Relaxed structures from a DFT study of interstitial B at the coincidence interface of Si-terminated CoSi2(111) with bcc Ta(110)

They can include metastable forms and reference structures, such as a clean host or a free molecule. Learned potentials proposed many of the starting structures, and made any amorphous part.

A periodic cell (BCo40Si80Ta64), relaxed in r2SCAN with the first 46 atoms held:
185
Lattice="-7.5171 6.51 0 -11.2757 -6.51 0 -0.9638 0.3663 21.6601" pbc="T T T"
Co -14.222 -3.535 0.444
Co -8.584 -0.28 0.444
Si -12.315 -4.67 0.644
Si -6.677 -1.415 0.644
Si -8.768 -4.629 0.677
Si -3.13 -1.374 0.677
Si -12.531 1.862 0.696
Si -6.893 5.117 0.696
Si -10.67 -1.389 0.8
Si -14.338 -1.29 0.833
Si -5.032 1.866 0.8
Si -8.7 1.965 0.833
Ta -9.664 -2.753 18.799
Ta -4.026 0.502 18.799
Ta -12.078 1.443 18.819
Ta -6.44 4.698 18.819
Ta -12.563 -4.245 18.931
Ta -6.924 -0.99 18.931
Ta -17.401 0.978 18.903
Ta -14.606 2.638 18.903
Ta -11.763 4.233 18.903
Ta -8.968 5.893 18.903
Ta -15.198 -3.142 18.991
Ta -12.2 -1.425 18.959
Ta -14.822 -0.315 18.952
Ta -9.559 0.113 18.991
Ta -6.562 1.83 18.959
Ta -9.183 2.94 18.952
Si -11.538 -5.493 20.914
Si -13.61 -2.161 20.919
Si -5.9 -2.238 20.914
Si -7.972 1.094 20.919
Si -15.421 1.192 20.938
Si -9.783 4.447 20.938
Si -9.727 -1.806 21.067
Si -11.273 0.977 21.098
Si -4.089 1.449 21.067
Si -5.635 4.232 21.098
Co -11.519 -3.186 21.329
Co -5.881 0.069 21.329
Co -7.893 -3.146 21.434
Co -13.409 0.112 21.387
Co -2.255 0.109 21.434
Co -7.771 3.367 21.387
Co -17.198 -0.037 21.517
Co -11.56 3.218 21.517
Si -10.669 -3.485 2.185
Si -6.946 -3.494 2.174
Si -16.338 -0.246 2.217
Si -12.571 -0.222 2.231
Si -5.029 -0.237 2.181
Si -1.31 -0.245 2.166
Si -10.682 2.99 2.223
Si -6.933 3.03 2.231
Si -14.584 -3.427 2.564
Si -8.922 -0.163 2.571
Co -12.614 -4.523 2.852
Co -6.966 -1.265 2.877
Co -3.189 -1.333 2.938
Co -8.833 -4.569 2.954
Co -10.753 -1.334 3.048
Co -12.603 1.937 2.962
Co -6.969 5.198 2.96
Co -14.477 -1.243 3.089
Co -5.139 1.904 3.064
Co -8.812 1.998 3.123
Si -10.73 -5.65 3.719
Si -5.085 -2.404 3.719
Si -3.18 0.827 3.733
Si -12.606 -2.382 3.784
Si -8.821 -2.414 3.772
Si -14.477 0.907 3.826
Si -5.126 4.149 3.839
Si -8.828 4.152 3.824
Si -10.755 0.899 3.856
Si -6.965 0.866 3.905
Si -12.593 -4.536 5.205
Si -6.956 -1.316 5.231
Si -3.169 -1.347 5.248
Si -8.837 -4.563 5.281
Si -10.721 -1.264 5.333
Si -12.616 1.927 5.292
Si -5.097 1.962 5.347
Si -6.98 5.188 5.29
Si -14.516 -1.259 5.365
Si -8.833 1.957 5.409
Co -10.752 -5.671 6.017
Co -12.618 -2.353 6.039
Co -5.103 -2.43 6.007
Co -3.14 0.871 5.999
Co -8.801 -2.345 6.068
Co -5.107 4.127 6.138
Co -6.947 0.816 6.25
Co -14.492 0.897 6.155
Co -10.735 0.889 6.168
Co -8.837 4.129 6.151
Si -10.712 -3.465 6.61
Si -4.98 -0.264 6.568
Si -14.472 -3.469 6.804
Si -6.984 -3.46 6.895
Si -16.389 -0.196 6.873
Si -12.624 -0.2 6.908
Si -8.896 -0.211 6.946
Si -1.344 -0.222 6.882
Si -6.977 3.042 6.929
Si -10.755 3.076 6.899
Si -10.815 -5.716 8.302
Si -5.202 -2.369 8.286
Si -12.664 -2.328 8.276
Si -8.847 -2.329 8.342
Si -3.207 0.907 8.265
Si -14.516 0.923 8.419
Si -10.786 0.916 8.432
Si -5.113 4.134 8.395
Si -8.893 4.178 8.409
Si -7.247 0.955 8.477
Co -5.308 -0.092 8.711
Co -10.809 -3.503 8.784
Co -14.405 -3.474 9.145
Co -16.418 -0.127 9.239
Co -12.61 -0.24 9.335
Co -7 3.043 9.308
Co -10.836 3.223 9.275
Co -7.032 -3.447 9.387
Co -1.454 -0.252 9.418
Co -9.007 -0.171 9.438
Si -9.084 -4.404 9.665
Si -10.771 -1.57 9.728
Si -3.608 -1.039 9.685
Si -12.456 -4.498 9.802
Si -14.588 -1.21 9.833
Si -12.585 1.947 9.836
Si -5.059 1.869 9.755
Si -6.936 5.203 9.844
Si -6.899 -1.161 9.853
Si -8.986 2.128 9.858
B -15.289 -3.069 10.803
Ta -2.739 1.442 11.733
Ta -10.933 -3.469 11.761
Ta -8.317 -1.921 11.818
Ta -5.342 -0.202 11.779
Ta -18.886 0.238 11.819
Ta -13.213 3.49 11.816
Ta -13.523 -2.269 11.916
Ta -16.295 -1.085 11.901
Ta -13.437 0.554 11.87
Ta -8.006 0.891 11.869
Ta -10.654 2.211 11.881
Ta -7.895 3.827 11.855
Ta -10.846 -0.583 11.98
Ta -15.946 1.747 11.997
Ta -10.351 5.025 11.969
Ta -5.457 2.605 12.147
Ta -12.51 -4.303 14.167
Ta -9.671 -2.691 14.215
Ta -6.86 -1.07 14.206
Ta -4.042 0.588 14.21
Ta -17.449 0.97 14.21
Ta -12.028 1.383 14.244
Ta -14.592 2.623 14.245
Ta -11.804 4.234 14.224
Ta -8.977 5.893 14.224
Ta -15.076 -3.075 14.32
Ta -12.248 -1.456 14.269
Ta -14.85 -0.254 14.254
Ta -9.43 0.164 14.265
Ta -6.693 1.754 14.334
Ta -9.237 3.02 14.253
Ta -6.42 4.641 14.258
Ta -11.11 -3.509 16.524
Ta -8.263 -1.877 16.549
Ta -5.476 -0.247 16.539
Ta -18.839 0.175 16.528
Ta -2.626 1.401 16.54
Ta -16.024 1.795 16.542
Ta -13.2 3.429 16.54
Ta -10.386 5.064 16.538
Ta -13.674 -2.276 16.604
Ta -16.249 -1.049 16.573
Ta -10.856 -0.657 16.571
Ta -13.452 0.56 16.553
Ta -8.062 0.964 16.618
Ta -10.623 2.214 16.566
Ta -5.224 2.605 16.593
Ta -7.822 3.812 16.563

A periodic cell (BCo40Si80Ta64), relaxed in r2SCAN with the first 46 atoms held:
185
Lattice="-7.5171 6.51 0 -11.2757 -6.51 0 -0.9638 0.3663 21.6601" pbc="T T T"
Co -14.222 -3.535 0.444
Co -8.584 -0.28 0.444
Si -12.315 -4.67 0.644
Si -6.677 -1.415 0.644
Si -8.768 -4.629 0.677
Si -3.13 -1.374 0.677
Si -12.531 1.862 0.696
Si -6.893 5.117 0.696
Si -10.67 -1.389 0.8
Si -14.338 -1.29 0.833
Si -5.032 1.866 0.8
Si -8.7 1.965 0.833
Ta -9.664 -2.753 18.799
Ta -4.026 0.502 18.799
Ta -12.078 1.443 18.819
Ta -6.44 4.698 18.819
Ta -12.563 -4.245 18.931
Ta -6.924 -0.99 18.931
Ta -17.401 0.978 18.903
Ta -14.606 2.638 18.903
Ta -11.763 4.233 18.903
Ta -8.968 5.893 18.903
Ta -15.198 -3.142 18.991
Ta -12.2 -1.425 18.959
Ta -14.822 -0.315 18.952
Ta -9.559 0.113 18.991
Ta -6.562 1.83 18.959
Ta -9.183 2.94 18.952
Si -11.538 -5.493 20.914
Si -13.61 -2.161 20.919
Si -5.9 -2.238 20.914
Si -7.972 1.094 20.919
Si -15.421 1.192 20.938
Si -9.783 4.447 20.938
Si -9.727 -1.806 21.067
Si -11.273 0.977 21.098
Si -4.089 1.449 21.067
Si -5.635 4.232 21.098
Co -11.519 -3.186 21.329
Co -5.881 0.069 21.329
Co -7.893 -3.146 21.434
Co -13.409 0.112 21.387
Co -2.255 0.109 21.434
Co -7.771 3.367 21.387
Co -17.198 -0.037 21.517
Co -11.56 3.218 21.517
Si -10.672 -3.488 2.182
Si -6.948 -3.493 2.17
Si -16.327 -0.258 2.223
Si -12.575 -0.224 2.232
Si -5.036 -0.231 2.184
Si -1.316 -0.238 2.171
Si -10.695 3.002 2.221
Si -6.94 3.029 2.233
Si -14.585 -3.426 2.57
Si -8.951 -0.174 2.568
Co -8.83 -4.576 2.944
Co -12.618 -4.515 2.865
Co -6.978 -1.261 2.864
Co -3.2 -1.317 2.95
Co -12.608 1.942 2.963
Co -6.971 5.194 2.957
Co -14.461 -1.255 3.116
Co -10.782 -1.349 3.065
Co -5.141 1.911 3.065
Co -8.834 2 3.107
Si -10.732 -5.655 3.701
Si -5.098 -2.395 3.721
Si -8.825 -2.417 3.758
Si -3.195 0.84 3.766
Si -14.471 0.899 3.826
Si -8.842 4.156 3.818
Si -12.615 -2.385 3.893
Si -10.768 0.894 3.853
Si -6.981 0.872 3.867
Si -5.128 4.152 3.853
Si -12.611 -4.565 5.214
Si -6.966 -1.293 5.218
Si -8.81 -4.583 5.253
Si -10.751 -1.277 5.348
Si -3.202 -1.316 5.271
Si -12.626 1.934 5.295
Si -6.989 5.179 5.287
Si -14.486 -1.286 5.4
Si -8.873 1.975 5.389
Si -5.124 1.974 5.353
Co -10.752 -5.681 5.983
Co -5.127 -2.417 6.016
Co -8.795 -2.348 6.04
Co -3.174 0.91 6.055
Co -8.862 4.142 6.139
Co -12.606 -2.431 6.229
Co -7.003 0.845 6.179
Co -14.487 0.886 6.156
Co -10.756 0.877 6.159
Co -5.109 4.144 6.157
Si -10.635 -3.513 6.532
Si -5.039 -0.237 6.615
Si -14.545 -3.459 6.922
Si -7.004 -3.46 6.897
Si -16.406 -0.174 6.885
Si -12.631 -0.199 6.941
Si -8.901 -0.206 6.926
Si -1.36 -0.208 6.868
Si -10.771 3.07 6.874
Si -6.995 3.051 6.913
Si -10.857 -5.658 8.265
Si -5.224 -2.417 8.311
Si -8.906 -2.32 8.31
Si -3.249 0.941 8.323
Si -10.793 0.914 8.428
Si -7.197 0.932 8.43
Si -14.551 0.952 8.419
Si -8.904 4.192 8.402
Si -5.155 4.195 8.421
Si -12.882 -2.276 8.451
Co -10.979 -3.415 8.657
Co -5.273 -0.197 8.792
Co -10.823 3.168 9.222
Co -12.638 -0.189 9.34
Co -16.49 -0.033 9.259
Co -6.997 3.062 9.286
Co -14.633 -3.385 9.425
Co -7.129 -3.446 9.403
Co -8.992 -0.177 9.416
Co -1.435 -0.185 9.354
Si -3.495 -1.12 9.637
Si -9.278 -4.312 9.691
Si -10.818 -1.527 9.714
Si -5.161 1.786 9.658
Si -12.559 -4.43 9.81
Si -14.636 -1.092 9.845
Si -12.616 1.989 9.844
Si -8.961 2.126 9.846
Si -6.977 5.218 9.818
Si -6.92 -1.173 9.901
Ta -8.65 -2.102 11.634
Ta -5.018 -0.045 11.686
Ta -11.059 -3.492 11.818
Ta -18.834 0.187 11.826
Ta -2.593 1.393 11.848
Ta -13.265 3.476 11.846
Ta -13.623 -2.304 11.851
Ta -16.284 -1.083 11.873
B -6.823 -1.056 11.923
Ta -13.474 0.539 11.865
Ta -7.989 0.864 11.856
Ta -10.642 2.218 11.859
Ta -7.764 3.759 11.866
Ta -10.225 4.96 11.939
Ta -10.958 -0.517 11.967
Ta -15.989 1.634 11.959
Ta -5.187 2.709 11.951
Ta -12.489 -4.312 14.224
Ta -9.717 -2.704 14.223
Ta -6.868 -1.072 14.158
Ta -9.45 0.155 14.245
Ta -17.447 0.945 14.243
Ta -12.04 1.389 14.235
Ta -6.612 1.781 14.226
Ta -14.628 2.604 14.227
Ta -9.201 2.98 14.242
Ta -11.769 4.23 14.206
Ta -8.939 5.857 14.249
Ta -15.056 -3.086 14.276
Ta -12.292 -1.462 14.257
Ta -14.858 -0.253 14.269
Ta -3.992 0.584 14.251
Ta -6.388 4.612 14.26
Ta -11.114 -3.501 16.536
Ta -8.268 -1.872 16.545
Ta -5.469 -0.253 16.532
Ta -18.832 0.159 16.545
Ta -16.019 1.795 16.542
Ta -13.201 3.434 16.523
Ta -10.383 5.045 16.542
Ta -13.682 -2.272 16.6
Ta -16.252 -1.058 16.575
Ta -10.86 -0.649 16.566
Ta -13.447 0.56 16.555
Ta -8.038 0.96 16.58
Ta -2.618 1.388 16.56
Ta -10.612 2.203 16.561
Ta -5.225 2.593 16.571
Ta -7.815 3.797 16.555

A slab (BCo40Si80Ta64), relaxed in r2SCAN with the first 46 atoms held:
185
Lattice="-7.5171 6.51 0 -11.2757 -6.51 0 0 0 32.52" pbc="T T F"
Ta -9.664 -2.753 13.342
Ta -4.026 0.502 13.342
Ta -9.884 -5.532 13.446
Ta -7.089 -3.872 13.446
Ta -4.246 -2.277 13.446
Ta -1.451 -0.617 13.446
Ta -12.078 1.443 13.362
Ta -6.44 4.698 13.362
Ta -12.563 -4.245 13.474
Ta -12.2 -1.425 13.501
Ta -6.924 -0.99 13.474
Ta -14.822 -0.315 13.495
Ta -9.559 0.113 13.534
Ta -6.562 1.83 13.501
Ta -9.183 2.94 13.495
Ta -3.922 3.368 13.534
Si -11.538 -5.493 15.456
Si -13.61 -2.161 15.462
Si -5.9 -2.238 15.456
Si -7.972 1.094 15.462
Si -15.421 1.192 15.481
Si -9.783 4.447 15.481
Si -9.727 -1.806 15.61
Si -11.273 0.977 15.641
Si -4.089 1.449 15.61
Si -5.635 4.232 15.641
Co -11.519 -3.186 15.871
Co -13.409 0.112 15.93
Co -5.881 0.069 15.871
Co -7.771 3.367 15.93
Co -7.893 -3.146 15.977
Co -2.255 0.109 15.977
Co -17.198 -0.037 16.06
Co -11.56 3.218 16.06
Co -9.548 0.086 16.647
Co -3.91 3.341 16.647
Si -13.279 -4.304 16.847
Si -7.641 -1.049 16.847
Si -9.732 -4.263 16.88
Si -4.094 -1.008 16.88
Si -13.495 2.228 16.899
Si -7.856 5.483 16.899
Si -11.634 -1.023 17.003
Si -15.302 -0.924 17.036
Si -5.996 2.232 17.003
Si -9.663 2.331 17.036
B -4.28 -2.269 5.905
Ta -6.064 -3.3 6.437
Ta -2.492 -1.24 6.436
Ta -11.237 -6.282 6.496
Ta -8.592 -4.772 6.496
Ta -11.099 -3.444 6.519
Ta -13.672 -2.272 6.53
Ta -8.398 -1.819 6.467
Ta -16.243 -1.095 6.518
Ta -10.862 -0.644 6.492
Ta -5.384 -0.324 6.451
Ta -13.46 0.452 6.489
Ta -8.037 0.988 6.476
Ta -2.607 1.515 6.487
Ta -10.69 2.3 6.454
Ta -5.21 2.614 6.491
Ta -7.672 3.791 6.472
Ta -4.279 -2.271 8.57
Ta -6.886 -1.067 8.7
Ta -9.454 0.196 8.74
Ta -4.02 0.572 8.716
Ta -12.055 1.395 8.72
Ta -6.623 1.774 8.737
Ta -9.192 3.035 8.707
Ta -9.915 -5.527 8.804
Ta -12.494 -4.278 8.805
Ta -7.169 -3.934 8.825
Ta -15.086 -3.099 8.812
Ta -9.706 -2.649 8.791
Ta -12.266 -1.445 8.811
Ta -1.386 -0.608 8.825
Ta -14.859 -0.269 8.81
Ta -6.368 4.616 8.796
Ta -5.474 -0.26 11.044
Ta -11.322 -6.344 11.106
Ta -8.501 -4.708 11.105
Ta -11.117 -3.48 11.1
Ta -5.665 -3.071 11.057
Ta -8.251 -1.852 11.089
Ta -2.885 -1.466 11.055
Ta -16.247 -1.062 11.119
Ta -10.849 -0.624 11.108
Ta -13.44 0.571 11.094
Ta -8.047 0.982 11.116
Ta -2.634 1.383 11.097
Ta -10.616 2.225 11.067
Ta -5.238 2.586 11.107
Ta -7.826 3.802 11.089
Ta -13.685 -2.273 11.162
Si -11.634 -3.127 18.397
Si -7.906 -3.132 18.38
Si -17.288 0.114 18.428
Si -13.526 0.142 18.441
Si -5.996 0.129 18.398
Si -2.268 0.123 18.38
Si -11.649 3.369 18.428
Si -7.888 3.397 18.442
Si -9.878 0.184 18.775
Si -4.24 3.439 18.775
Co -13.564 -4.178 19.085
Co -9.792 -4.213 19.146
Co -4.154 -0.958 19.145
Co -7.926 -0.923 19.084
Co -13.559 2.315 19.165
Co -7.921 5.57 19.165
Co -11.721 -0.984 19.259
Co -15.415 -0.888 19.298
Co -6.083 2.271 19.259
Co -9.777 2.367 19.299
Si -11.685 -5.281 19.945
Si -6.047 -2.026 19.945
Si -9.785 -2.066 19.981
Si -13.558 -2.043 20.047
Si -7.92 1.212 20.047
Si -4.147 1.19 19.981
Si -15.433 1.273 19.995
Si -11.714 1.25 20.028
Si -9.795 4.527 19.995
Si -6.076 4.505 20.028
Si -13.555 -4.199 21.477
Si -9.798 -4.195 21.49
Si -7.917 -0.944 21.477
Si -4.16 -0.94 21.49
Si -13.565 2.318 21.512
Si -7.927 5.573 21.512
Si -11.693 -0.952 21.566
Si -15.444 -0.937 21.591
Si -9.807 2.318 21.591
Si -6.055 2.303 21.566
Co -11.685 -5.271 22.237
Co -6.047 -2.016 22.237
Co -13.568 -2.048 22.317
Co -9.788 -2.027 22.265
Co -15.443 1.243 22.288
Co -11.694 1.224 22.305
Co -7.931 1.207 22.317
Co -4.15 1.228 22.265
Co -9.805 4.499 22.288
Co -6.056 4.479 22.305
Si -11.67 -3.113 23.066
Si -7.918 -3.1 23.062
Si -13.571 0.138 23.081
Si -9.812 0.132 23.093
Si -6.032 0.142 23.066
Si -17.333 0.154 23.062
Si -2.28 0.155 23.062
Si -11.695 3.409 23.062
Si -7.933 3.393 23.081
Si -4.174 3.387 23.093
Si -11.681 -5.277 24.561
Si -13.569 -2.034 24.612
Si -9.8 -2.026 24.577
Si -6.043 -2.022 24.56
Si -15.442 1.233 24.594
Si -11.688 1.228 24.606
Si -7.931 1.222 24.612
Si -4.162 1.229 24.577
Si -9.804 4.488 24.594
Si -6.05 4.483 24.606
Co -7.917 -3.104 25.346
Co -17.325 0.152 25.349
Co -2.279 0.151 25.347
Co -11.687 3.407 25.349
Co -11.678 -3.115 25.352
Co -13.571 0.143 25.365
Co -9.814 0.137 25.381
Co -6.04 0.14 25.353
Co -7.933 3.398 25.366
Co -4.176 3.392 25.381
Si -13.562 -4.196 26.027
Si -9.801 -4.189 26.008
Si -15.452 -0.943 26.02
Si -11.692 -0.95 26.02
Si -7.924 -0.941 26.026
Si -4.163 -0.934 26.008
Si -13.563 2.319 26.011
Si -9.814 2.312 26.02
Si -6.054 2.305 26.02
Si -7.925 5.574 26.011

A slab (BCo40Si80Ta64), relaxed in r2SCAN with the first 46 atoms held:
185
Lattice="-7.5171 6.51 0 -11.2757 -6.51 0 0 0 32.52" pbc="T T F"
Ta -9.664 -2.753 13.342
Ta -4.026 0.502 13.342
Ta -9.884 -5.532 13.446
Ta -7.089 -3.872 13.446
Ta -4.246 -2.277 13.446
Ta -1.451 -0.617 13.446
Ta -12.078 1.443 13.362
Ta -6.44 4.698 13.362
Ta -12.563 -4.245 13.474
Ta -12.2 -1.425 13.501
Ta -6.924 -0.99 13.474
Ta -14.822 -0.315 13.495
Ta -9.559 0.113 13.534
Ta -6.562 1.83 13.501
Ta -9.183 2.94 13.495
Ta -3.922 3.368 13.534
Si -11.538 -5.493 15.456
Si -13.61 -2.161 15.462
Si -5.9 -2.238 15.456
Si -7.972 1.094 15.462
Si -15.421 1.192 15.481
Si -9.783 4.447 15.481
Si -9.727 -1.806 15.61
Si -11.273 0.977 15.641
Si -4.089 1.449 15.61
Si -5.635 4.232 15.641
Co -11.519 -3.186 15.871
Co -13.409 0.112 15.93
Co -5.881 0.069 15.871
Co -7.771 3.367 15.93
Co -7.893 -3.146 15.977
Co -2.255 0.109 15.977
Co -17.198 -0.037 16.06
Co -11.56 3.218 16.06
Co -9.548 0.086 16.647
Co -3.91 3.341 16.647
Si -13.279 -4.304 16.847
Si -7.641 -1.049 16.847
Si -9.732 -4.263 16.88
Si -4.094 -1.008 16.88
Si -13.495 2.228 16.899
Si -7.856 5.483 16.899
Si -11.634 -1.023 17.003
Si -15.302 -0.924 17.036
Si -5.996 2.232 17.003
Si -9.663 2.331 17.036
Ta -11.328 -6.34 6.5
Ta -8.504 -4.713 6.501
Ta -11.089 -3.485 6.503
Ta -5.69 -3.085 6.5
Ta -13.674 -2.271 6.511
Ta -8.273 -1.862 6.5
Ta -2.866 -1.458 6.5
Ta -16.259 -1.053 6.504
Ta -10.856 -0.642 6.51
Ta -5.451 -0.23 6.502
Ta -13.435 0.574 6.503
Ta -8.036 0.985 6.511
Ta -2.635 1.393 6.5
Ta -10.621 2.201 6.504
Ta -5.218 2.613 6.51
Ta -7.797 3.829 6.503
Ta -9.916 -5.527 8.752
Ta -12.503 -4.304 8.758
Ta -7.096 -3.9 8.752
Ta -15.085 -3.084 8.772
Ta -9.684 -2.674 8.755
Ta -4.278 -2.272 8.751
Ta -12.268 -1.458 8.771
Ta -6.865 -1.049 8.758
Ta -1.458 -0.645 8.753
Ta -14.851 -0.242 8.763
Ta -9.447 0.171 8.772
Ta -4.046 0.581 8.755
Ta -12.029 1.385 8.759
Ta -6.63 1.797 8.771
Ta -9.213 3.014 8.764
Ta -6.391 4.641 8.759
Ta -11.319 -6.339 11.082
Ta -8.505 -4.711 11.081
Ta -11.114 -3.497 11.081
Ta -5.681 -3.085 11.082
Ta -13.685 -2.274 11.136
Ta -8.262 -1.864 11.09
Ta -2.867 -1.455 11.08
Ta -16.25 -1.046 11.101
Ta -10.862 -0.646 11.106
Ta -5.477 -0.241 11.081
Ta -13.452 0.56 11.088
Ta -8.047 0.981 11.136
Ta -2.625 1.391 11.09
Ta -10.612 2.209 11.101
Ta -5.225 2.609 11.105
Ta -7.814 3.815 11.088
Si -11.632 -3.123 18.391
Si -7.898 -3.13 18.379
Si -17.285 0.111 18.426
Si -13.526 0.141 18.445
Si -5.994 0.125 18.404
Si -2.271 0.118 18.378
Si -11.649 3.368 18.434
Si -7.887 3.389 18.441
Si -9.876 0.178 18.78
Si -4.253 3.442 18.777
Co -13.577 -4.171 19.067
Co -9.782 -4.207 19.13
Co -7.922 -0.925 19.097
Co -4.151 -0.96 19.156
Co -13.558 2.314 19.171
Co -7.921 5.557 19.152
Co -11.722 -0.988 19.262
Co -15.418 -0.887 19.302
Co -6.085 2.266 19.267
Co -9.776 2.363 19.302
Si -11.686 -5.282 19.887
Si -9.784 -2.066 19.999
Si -6.046 -2.028 19.965
Si -11.714 1.247 20.036
Si -4.151 1.191 20
Si -15.431 1.271 20.012
Si -9.792 4.52 20.017
Si -13.562 -2.04 20.061
Si -7.921 1.211 20.069
Si -6.078 4.501 20.05
Si -13.565 -4.197 21.443
Si -9.784 -4.194 21.458
Si -7.921 -0.947 21.503
Si -4.165 -0.947 21.501
Si -13.57 2.313 21.526
Si -7.924 5.555 21.486
Si -11.693 -0.954 21.565
Si -15.434 -0.946 21.594
Si -9.802 2.325 21.604
Si -6.049 2.304 21.583
Co -11.682 -5.273 22.129
Co -13.568 -2.063 22.338
Co -9.792 -2.042 22.291
Co -6.05 -2.021 22.262
Co -15.45 1.241 22.313
Co -11.692 1.219 22.313
Co -7.929 1.211 22.341
Co -4.14 1.23 22.293
Co -9.797 4.504 22.317
Co -6.053 4.48 22.338
Si -11.674 -3.1 23.071
Si -7.919 -3.105 23.111
Si -17.313 0.14 23.065
Si -13.57 0.132 23.086
Si -9.811 0.126 23.103
Si -6.03 0.143 23.086
Si -2.293 0.146 23.066
Si -11.691 3.405 23.077
Si -7.931 3.393 23.13
Si -4.174 3.388 23.139
Si -11.677 -5.281 24.254
Si -13.552 -2.069 24.632
Si -9.818 -2.066 24.607
Si -6.041 -2.03 24.585
Si -15.468 1.225 24.619
Si -11.69 1.222 24.617
Si -7.928 1.216 24.637
Si -4.124 1.235 24.61
Si -9.784 4.52 24.621
Si -6.065 4.507 24.637
Co -11.682 -3.265 25.436
Co -7.911 -3.112 25.42
Co -13.585 0.117 25.365
Co -9.821 0.105 25.386
Co -6.011 0.141 25.372
Co -17.442 0.219 25.43
Co -2.152 0.228 25.424
Co -11.665 3.419 25.362
Co -7.933 3.394 25.441
Co -4.193 3.412 25.453
Si -11.698 -0.991 26.007
Si -15.491 -0.911 26.019
Si -7.909 -0.93 26.042
Si -4.113 -0.911 26.003
Si -13.538 2.299 26.023
Si -9.816 2.28 26.038
Si -6.058 2.292 26.053
B -11.681 -5.28 26.232
Si -13.63 -4.159 26.166
Si -9.741 -4.162 26.152
Si -7.925 5.508 26.157
